DFT results

Task: estimate the r²SCAN+rVV10 result for NaBaP in P-62m.
Answer: Na root mean square displacement (1D RMSD) at 0 K 0.071 angstrom, Ba root mean square displacement (1D RMSD) at 0 K 0.041 angstrom and P root mean square displacement (1D RMSD) at 0 K 0.057 angstrom

Q: What does r²SCAN+rVV10 and r²SCAN give for Sr₂ZnBiN (strontium zinc bismuth nitride) in P2₁/m, #11?
A: The αe is 0.996, the electron polaron binding energy Ep is 31 meV, the polaron effective mass m*p (electron) is 0.89 m0, the hole Fröhlich coupling constant is 0.575, the stabilisation energy of the hole polaron is 18 meV and the m* (hole polaron) is 0.15 m0.

Q: What does r2SCAN meta-GGA give for LaBiV₂O₈ (lanthanum bismuth vanadium oxide) in I4̄m2, #119?
A: The highest linear electro-optical (Pockels) coefficient is 15.8 pm/V, the maximum n³r is 136 pm/V and the largest electro-optic n³r normalised to the permittivity along the field is 2.47 pm/V.

Q: What does r2SCAN meta-GGA give for rhombohedral LaAlO3 in R-3c?
A: The average linear thermal expansion coefficient at 1000 K is 10.2 ×10⁻⁶ K⁻¹ and the average linear thermal expansion coefficient at 1300 K is 10.3 ×10⁻⁶ K⁻¹.

Task: estimate the r²SCAN+rVV10 result for S₂SeSr₆Te₃ in C2/m, #12 (evaluated at temperature T = 600 K).
Answer: lattice thermal conductivity along the a axis 2.2 W/m-K, lattice contribution to the b-axis thermal conductivity 2.0 W/m-K and c-axis lattice thermal conductivity 2.4 W/m-K

Q: What does r2SCAN meta-GGA give for H₂HfTe in R3m, #160 (evaluated at temperature T = 300 K)?
A: The median free path of the heat carriers is 28 nm, the median vg of heat-carrying phonons is 2.3 km s⁻¹ and the median lifetime of heat-carrying phonons is 9.9 ps.

Q: What does r2SCAN meta-GGA give for K₃O₁₀S₂V in P2₁, #4?
A: The 11 component of the elastic stiffness tensor in Voigt notation is 47.0 GPa, the 12 component of the elastic stiffness tensor in Voigt notation is 13.6 GPa, the 13 component of the elastic stiffness tensor in Voigt notation is 13.6 GPa, the 22 component of the elastic stiffness tensor in Voigt notation is 43.5 GPa, the 23 component of the elastic stiffness tensor in Voigt notation is 12.6 GPa and the 33 component of the elastic stiffness tensor in Voigt notation is 43.1 GPa.

Task: estimate the HSE06+SOC result for mobile electrons in LaIr₄B₄ (lanthanum iridium boride) in P4₂/n, #86.
Answer: thermoelectric power (TEP) at 900 K with doping of 1e+18 per cubic centimetre 13 μV/K, thermoelectric power (TEP) at 900 K with doping of 1e+19 per cubic centimetre 13 μV/K, thermoelectric power (TEP) at 900 K with doping of 1e+20 per cubic centimetre 13 μV/K and thermoelectric power (TEP) at 900 K with doping of 1e+21 per cubic centimetre 14 μV/K

Q: What does r2SCAN meta-GGA give for CaZn₃F₈ (calcium zinc fluoride) in Cm, #8?
A: The αe is 3.90, the electron polaron binding energy Ep is 200 meV, the polaron effective mass m*p (electron) is 1.3 m0 and the mean LO phonon frequency ωLO is 48 meV.

Task: estimate the r²SCAN+U result for monoclinic FeO₄P (evaluated at temperature T = 300 K).
Answer: median free path of the heat carriers 30 nm, median vg of heat-carrying phonons 3.0 km s⁻¹ and median lifetime of heat-carrying phonons 8.5 ps

Task: estimate the r2SCAN meta-GGA result for ZrNiBi intermetallic in F4̄3m, #216.
Answer: Zr root mean square displacement (1D RMSD) at 0 K 0.040 angstrom, Ni root mean square displacement (1D RMSD) at 0 K 0.046 angstrom and Bi root mean square displacement (1D RMSD) at 0 K 0.031 angstrom

Q: What does r²SCAN+rVV10 give for AgIn₅S₈ (silver indium sulfide) in P4̄2m, #111?
A: The mean force-constant self-term for Ag is 48 N/m, the mean force-constant self-term for In is 161 N/m and the mean force-constant self-term for S is 130 N/m.

Task: estimate the r2SCAN meta-GGA result for BaBi₂Ga₂O₇ (barium bismuth gallium oxide) in C2, #5 (remark: signs depend on the cell's orientation).
Answer: electro-optic tensor element r63 0.78 pm/V and electro-optic tensor element r61 -0.59 pm/V

Task: estimate the r2SCAN meta-GGA result for delta-B₃BiO₆.
Answer: formation energy relative to the convex hull 0.0 meV atom⁻¹, cohesive energy Ec 6.10 eV/atom, crystallographic density Dx 6.35 g/cc and formation enthalpy with spin-orbit coupling -2.255 eV/atom
When B3BiO6 (C2) is measured, the density is 4.896 g/cm³.

Q: What does HSE06 hybrid DFT give for CuAuF₅ (copper gold fluoride) in C2/c, #15?
A: The ion-clamped dielectric constant is 2.78, the refractive index (RI) is 1.67, the refractive index anisotropy (Δn) is 0.226, the sub-gap reflectivity R is 0.062 and the electronic contribution to the polarizability is 8.09 Å³ per formula unit.

Task: estimate the HSE06+SOC result for holes in CN₂Na₂ in C2/m, #12.
Answer: thermoelectric power (TEP) at 300 K with doping of 1e+18 per cubic centimetre 716 μV/K, thermoelectric power (TEP) at 300 K with doping of 1e+19 per cubic centimetre 520 μV/K, thermoelectric power (TEP) at 300 K with doping of 1e+20 per cubic centimetre 333 μV/K and thermoelectric power (TEP) at 300 K with doping of 1e+21 per cubic centimetre 189 μV/K